First-principles data

At the r²SCAN ΔSCF level, an In atom (neighbours O at 2.01, 2.09, 2.20, 2.23 and 2.26 Å; nearest metal Ga at 3.04 Å) in a-In-Ga-O (cation ratio In:Ga = 1:2) (defect-free, quenched sample 2) (remark: not checked against measurements; a learned potential made the glass) shows an In 3d core-level binding energy shift relative to the In average in the defect-free film of 0.36 eV.